{"compound": "Rh2Pd3", "system": "(0001) thin film, ~11 Å thick ({111} of the parent cubic lattice)", "method": "HISS", "work function [eV]": 4.89}
{"compound": "Zr2V3Ru(10-10)", "space_group": "No. 194", "system": "13.6 Å slab", "method": "r²SCAN", "work function [eV]": 3.48}
{"compound": "Mn4RhCo3(1 0 0)", "space_group": "No. 139", "system": "6.1 Å slab", "method": "BEEF-vdW", "work function [eV]": 4.80}
{"compound": "NbCuAl(1 1 0)", "space_group": "No. 107", "system": "8.1 Å slab", "method": "HSE", "work function [eV]": 4.31}
{"compound": "B1 CrN(0 0 1)", "system": "6.1 Å slab", "method": "PBEsol+SOC", "remark": "not the ground state", "work function [eV]": 3.81}
{"compound": "BaIrPdIn2", "space_group": "P4/nmm", "system": "(100) surface, 9.3 Å film", "method": "GGA-PBEsol", "work function [eV]": 3.71}
{"compound": "Au3InSb2(1 0 0)", "space_group": "No. 139", "system": "7.9 Å slab", "method": "r²SCAN", "work function [eV]": 4.70}
{"compound": "Ti2TaSn", "space_group": "P4/mmm", "system": "(110) surface, 9.6 Å film", "method": "GGA-PBEsol", "work function [eV]": 4.52}
{"compound": "Hf2AlB6", "system": "(10-10) film, about 9 Å thick ({11-20} on the underlying hexagonal axes), with Zr for the outermost Hf", "method": "r²SCAN", "work function [eV]": 3.98}
{"compound": "BaMnCoP2(1 0 0)", "space_group": "No. 119", "system": "5.7 Å slab", "method": "r²SCAN", "remark": "doubtful", "work function [eV]": 3.40}
{"compound": "Zn3In(1 1 0)", "space_group": "No. 63", "system": "9.7 Å slab", "method": "GGA-PBEsol", "work function [eV]": 4.03}
{"compound": "IrCo(10-10)", "space_group": "No. 164", "system": "9.2 Å slab", "method": "HSE", "remark": "doubtful", "work function [eV]": 5.03}
{"compound": "W2C", "system": "(11-20) thin film, approx. thickness 10 Å, Mo instead of the outermost W", "method": "optB88-vdW", "work function [eV]": 3.24}
{"compound": "YMnFeGe2(1 0 0)", "space_group": "No. 119", "system": "7.8 Å slab", "method": "HSE", "work function [eV]": 4.00}
{"compound": "ZrAuZn2(1 1 0)", "space_group": "No. 225", "system": "4.5 Å slab", "method": "TM", "work function [eV]": 4.09}
{"compound": "MnFe2Ni(11-20)", "space_group": "No. 166", "system": "6.1 Å slab", "method": "GGA-PBEsol", "remark": "doubtful", "work function [eV]": 4.20}